Calculated properties

Q: What does GGA-PBEsol give for the (100) facet of potassium lithium chromium oxide (KLiCrO₄) (I4̄) (11.0 Å film)?
A: The E_vac − E_VBM is 5.67 eV.

Q: What does r²SCAN give for the (001) Ba1 Se3 Si1 surface (C2/m) (10.7 Å film)?
A: The E_vac − E_VBM is 5.21 eV.

Task: estimate the HSEsol result for a sheet of Tl5InS4 (C2/m) (2 layers).
Answer: E_vac − E_VBM 4.91 eV

Task: estimate the SCAN result for the (11-20) surface of InAl3N4 (R3m) (8.0 Å film).
Answer: E_vac − E_VBM 5.36 eV

Q: What does r²SCAN give for the (112̄0) Al3 B1 N2 P2 surface (P3m1) (8.2 Å film)?
A: The E_vac − E_VBM is 5.06 eV.

Q: What does HSE give for the (100) facet of hafnium nickel silicide (Hf₂NiSi₂) (P4/mbm) (6.1 Å film)?
A: The E_vac − E_VBM is 3.96 eV.

Q: What does HSE give for the (11-20) surface of InBP2 (R3m) (9.1 Å film) (remark: doubtful: this k-mesh is coarse for a metal)?
A: The E_vac − E_VBM is 5.23 eV.

Q: What does GGA-PBEsol give for the (010) facet of magnesium cadmium mercury sulfide (MgCdHgS₃) (Imm2) (8.2 Å film)?
A: The E_vac − E_VBM is 5.91 eV.